Calculated properties

RPBE//rev-vdW-DF2 gives the reaction HCOOH* → HCOO* + H* on Ru(10-15) precovered with 1.2 dmbd per nm² (1.69 nm² cell, dmbd: 2,3-dimethylbutadiene) (remark: an adsorbed state may be short-lived) a transition-state energy relative to the adsorbed reactant of 0.30 eV.
optB88-vdW//rev-vdW-DF2 predicts that the reaction Rh(acac)(CO)* → Rh(acac)* + CO* on Rh(100) (acac: acetylacetonate) (remark: the same calculation in rev-vdW-DF2 missed its lab check) has a transition-state energy relative to the adsorbed reactant of 0.47 eV.